Computed values

- InGaZnO4 with an amorphous structure, Zn atom (bonded to 6 O; to 5 O without the defect; 3.22 Å from the defect) at an O vacancy holding one H (charge +1; as H on metal; the missing O was bonded to 1 In, 1 Ga and 2 Zn; nearest metals Ga at 1.9 Å, Zn at 2.3 Å, Zn at 2.4 Å, In at 2.5 Å and Zn at 3.2 Å): DFT (r2SCAN) (remark: not checked against measurements; a learned potential made the glass; without the cell's charged background, about 0.2 eV higher per unit of positive charge; with the core hole its sign may differ) initial-state Zn 1s binding-energy shift (relative to its element's mean in the defect-free film) -0.68 eV, initial-state Zn 1s binding-energy shift (relative to the same atom without the defect) -0.14 eV